First-principles data

When the (110) surface of cubic Os<sub>2</sub>TiSn in Fm-3m is calculated with r2SCAN+rVV10, the surface formation energy is 2.65 J/m². We ran r²SCAN on the dilute limit of Cu doping in orthorhombic WCoB in Pnma and found that its enthalpy of solution of Cu is 1.04 eV, its solution enthalpy ΔH<sub>sol</sub> of Cu at the solid solubility limit is 1.04 eV, its ΔV per Cu atom is 1.4 Å3 and its excess of the dissolution enthalpy at saturation over its element-referenced value is 0.00 eV. When Rb2Sc6Te9 in P-62m is calculated with r2SCAN+rVV10, the K<sub>0</sub> is 34 GPa. We ran r²SCAN on Pb2Y4N3 in R-3m and found that its magnetization M is 0.00 μB/atom.